Computed values

With PBE0-D3(BJ)//ωB97X-D3(BJ), we obtain for the gas-phase dissociation SiMeI2 → SiI2 + CH3 (remark: not checked against measurements) a bond dissociation energy (BDE) at 0 K of 2.23 eV.
With ωB97M-V/SMD//B3LYP-D4 with no outer waters, we obtain for the aqueous conversion of [HfF5(H2O)2]⁻ (pentagonal bipyramidal, singlet) to [HfF5(H2O)]⁻ (octahedral, singlet) (mass-balanced with liquid-phase water) (remark: not checked against measurements) a standard Gibbs energy change (ΔG°, 25 °C) of -18.3 kJ/mol.
With DFT-PBEsol, we obtain for adsorbed atomic S on the (111) surface of Ni (Fm-3m) (unreconstructed, with the A step (close-packed, with a square microfacet), on the vicinal (557) surface with terraces 12.0 Å wide, one S per 7.3 Å of step, with S in the terrace's middle, in an fcc hollow, bonded to 3 Ni of the terrace) a S site moment, m(S) of 0.0 μ_B.
Calculations on the reaction SiMe3(NMe2) → SiC5H15N(H)* (in which the surface's O-H bond parts, with what it took from the surface in brackets; SiMe3(NMe2) = (dimethylamino)trimethylsilane) on amorphous Ta<sub>2</sub>O<sub>5</sub> film surface with an areal OH density of 4.7/nm² (lateral cell area: 1.27 nm²) with rev-vdW-DF2//r2SCAN+rVV10 (remark: not checked against measurements; one patch of a glass that a learned potential made; the slab has a lower form) yield an energy change of reaction from isolated reactants to adsorbed products of -1.32 eV.
With rev-vdW-DF2 with spin-orbit coupling, we obtain for 4-layer WS<sub>2</sub> with AbA BcB CaC BcB stacking (stacking notation starts at the bottom, capitals mark anions) (remark: not checked against measurements) a VB edge position at Γ relative to E<sub>vac</sub> on the upper side of -5.350 eV, a VBM weight on layer 1 from the bottom of 6 %, a VBM weight on layer 2 from the bottom of 34 %, a VBM weight on layer 3 from the bottom of 48 %, a VBM weight on layer 4 from the bottom of 12 % and a conduction band minimum at 0.53 of the way along Γ–K relative to the top vacuum level of -4.362 eV.
With B2GP-PLYP-D3(BJ)//ωB97X-D3(BJ), we obtain for the gas-phase dissociation ZnEt(NEtMe) → Zn(NEtMe) + C2H5 (remark: not checked against measurements) a bond dissociation energy (BDE) at 0 K of 2.94 eV.
Calculations on a recoiling N atom in Si3N4 (β-Si3N4 structure, on a threefold axis, bonded to 3 Si, 182-atom cell at 0 K, kicked about 3° off [0001], 87° from pointing at a bonded neighbour, on a line that passes 0.1 Å from the N atom 2.9 Å ahead, one trajectory after a recoil of 17.2 eV) with DFT-r2SCAN (remark: not checked against measurements) yield an excess energy of the relaxed damaged cell over the undamaged cell of 10.86 eV.
Calculations on the gas-phase ion-pair formation e⁻ + MeSH → CH3⁺ + SH⁻ + e⁻ (parent molecule: methanethiol) with ωB97M-V//ωB97X-D3(BJ) (remark: not checked against measurements) yield a reaction threshold energy from thermochemistry at 0 K of 10.64 eV.
Calculations on the reaction HfCl4 → HfCl3* + Cl* at a full inhibitor layer of aniline (bound by aniline → C6H6N* + H*; 4.5 per nm²) on bare C54-TiSi<sub>2</sub>(001) slab (supercell area 1.57 nm², p<sub>gas</sub> = 10 Pa) with transition-state theory on optB88-vdW//r2SCAN+rVV10 (remark: not checked against measurements; from a constrained structure, not a true saddle; the inhibitors move aside, over an unknown barrier; the product can fall back, so it assumes a further step that takes 1 s; the slab has a lower form; the top may be a constrained point on the way into the layer; with estimated vibrations) yield a common logarithm of the net per-site reaction rate in s⁻¹ at 150 °C, competition from other reactions ignored of -32.8, a common logarithm of the net per-site reaction rate in s⁻¹ at 250 °C, competition from other reactions ignored of -29.2 and a common logarithm of the net per-site reaction rate in s⁻¹ at 350 °C, competition from other reactions ignored of -26.7.
With HSE06 on r2SCAN geometries, we obtain for a Ga atom (bonded to 5 O; to 4 O without the defect; 2.56 Å from the defect) at interstitial H (charge -1; as a hydroxyl; nearest metals Ga at 2.6 Å, Ga at 2.6 Å, Ga at 2.8 Å, Ga at 2.9 Å and Ga at 3.1 Å) in amorphous Ga2O3 (remark: such values missed their lab check; a learned potential made the glass; metals trap two of the electrons, and in HSE06 such forms are almost never as stable as charge +1; includes a lasting rearrangement of the glass) a ⁷¹Ga C_Q of -17.1 MHz.
With r2SCAN+rVV10, we obtain for a substrate-free HfO<sub>2</sub> film 4 cation layers thick, cut parallel to the (112) plane of the tetragonal P42/nmc crystal (Miller indices referred to a 3.6 × 3.6 × 5.2 Å cell, clean surface) (remark: not checked against measurements; the film left that phase as it relaxed, and what it became depends on the search) a surface excess stress per side of the slab, parallel to the 5.04 Å cell axis (negative if compressive) of -6.96 N/m, an excess in-plane normal force per unit width per face perpendicular to the 5.04 Å cell edge (positive in tension) of 8.79 N/m and a magnitude of the excess shear stress per face along the 5.04 Å cell edge of 0.02 N/m.
With rev-vdW-DF2//r2SCAN+rVV10, we obtain for the reaction O-H* + APTES → O-Si(OEt)2(C3H8N)* + EtOH (APTES = (3-aminopropyl)triethoxysilane) on amorphous Al<sub>2</sub>O<sub>3</sub> film surface with an areal OH density of 7.2/nm² (lateral cell area: 1.11 nm²) (remark: r2SCAN+rVV10 missed its lab check on barriers; crowded by its periodic images; one patch of a glass that a learned potential made; the slab has a lower form) an activation energy E<sub>a</sub> referenced to the adsorbed state of 1.23 eV and a TS energy relative to separated reactants of -0.86 eV.
Calculations on solid Ni(C13H15)2 (C13H15 has SMILES CC(C)(C)[c-]1ccc2ccccc21) (P-1 molecular crystal with 2 formula units in the primitive unit cell) with r2SCAN-D4//rev-vdW-DF2 (remark: the same calculation in rev-vdW-DF2 missed its lab check on differences between like compounds; the crystal's structure is less sure, from a coarse mesh) yield a sublimation energy excluding zero-point and thermal contributions of 128.0 kJ/mol, a sublimation enthalpy at 298 K from the static energy with a −2RT correction of 123.0 kJ/mol and a D4 contribution to ΔE<sub>sub</sub> (static) of 92.3 kJ/mol.
With ωB97X-D3(BJ), we obtain for the addition MoOF<sub>4</sub>(g) + CH<sub>3</sub>OH(g) → Mo(CH<sub>3</sub>O)(OH)F<sub>4</sub>(g) a Mo Hirshfeld charge (first reactant) of 1.13 e, a separation between the H and O atoms of the second reactant's reacting bond of 0.96 Å and a Mayer bond order (MBO) of the reactive H–O bond in the second reactant of 0.98.
Calculations on the gas-phase dissociative electron attachment e⁻ + TaCl5(SMe2) → TaCl4(SMe2)⁻ + Cl with ωB97M-V//ωB97X-D3(BJ) (remark: not checked against measurements) yield a reaction threshold energy from thermochemistry at 0 K of 1.73 eV.
With optB86b-vdW on r2SCAN geometries, we obtain for a substitutional Pt impurity at the Ni site (PtNi) in nickel silicide NiSi (Pnma, #62) (rich conditions defined by equilibrium with the elemental solids or by vacancy formation energies falling to zero, other intermetallic or compound phases disregarded) (remark: not checked against measurements) an E<sub>sol</sub>(Pt), Ni-rich, μ_Pt = E<sub>bulk</sub>(Pt) of -0.17 eV and an E<sub>sol</sub>(Pt), Si-rich, μ_Pt = E<sub>bulk</sub>(Pt) of -1.15 eV.
With DFT-HSE06, we obtain for Ge on Si's site next to N on O's site in alpha-quartz SiO2 (P3221) (charge 0, spin 1/2, about C1 symmetry, nucleus: O with 1 Si at 1.61 Å and 1 Ge at 1.73 Å, 2.84 Å from the atom with the most spin) a p contribution to the site's PAW-sphere spin magnetisation of 0.014 electrons.
With RPBE//rev-vdW-DF2, we obtain for CH3C(CH2)N adsorbed on W(110) (remark: the same calculation in rev-vdW-DF2 missed its lab check) an energy of formation from CH<sub>4</sub>(g), NH<sub>3</sub>(g) and H<sub>2</sub>(g) of 2.06 eV.
Calculations on interstitial oxygen in low-density amorphous InGaZnO<sub>4</sub> (5.24 g/cm³) (where at net charge 0 the defect is a peroxide dumbbell, its two O ends bound to In at 2.15/2.43 Å and 2.15/2.23 Å respectively) with DFT-HSE06 (remark: a learned potential made the glass; not checked against measurements, and a related check on crystals missed; one site in one model; includes a lasting rearrangement of the glass) yield a (0/2-) charge transition level above the VBM of 1.48 eV.
With binary-encounter-Bethe (BEB) theory on Hartree-Fock orbitals with an ωB97M-V threshold, we obtain for gaseous SMe (name: methanethiyl radical) (remark: not checked against measurements) an electron energy at which the ionization cross section peaks of 66 eV.
Calculations on the reaction AsH3(g) → AsH2* + H* (dissociative adsorption) at the two atoms of one dimer (bare Si and bare Si) on Cl/Si(001)-(2×1), Cl-covered everywhere but the reaction site (2.36 nm² slab cell) with HSE06-D3(BJ)//r2SCAN+rVV10 with a ωB97M-V cluster correction (remark: not checked against measurements) yield an adsorption energy before reaction, E(adsorbed) − E(separated) of -1.27 eV and a reaction energy relative to the separated reactants of -2.74 eV.
With DFT-r2SCAN, we obtain for an O atom (bonded to 3 In at 2.03 to 2.12 Å) in amorphous multicomponent oxide with In, Ga and Zn cations in a mole ratio of 3:1:2 (quenched structure 3, no defects) (remark: such values missed their lab check; a learned potential made the glass) a ¹⁷O NMR quadrupolar coupling parameter C_Q of 6.14 MHz and an electric-field-gradient (EFG) asymmetry η of 0.55.
With CCSD(T)//ωB97X-D3(BJ), we obtain for the gas-phase dissociative ionization e⁻ + IrO2Cl2 → IrO2Cl + Cl⁺ + 2 e⁻ (remark: not checked against measurements; some of this molecule's thresholds have a large triples correction) a reaction threshold energy from thermochemistry at 0 K of 14.01 eV.
With rev-vdW-DF2, we obtain for the reaction cyclo[CCCH2CHCHCHCH2CH]* → cyclo[CCCH2CHCHCCH2CH]* + H* on Rh(111) (remark: not checked against measurements) a reaction energy relative to isolated adsorbed species, without coadsorbate interactions of -0.08 eV.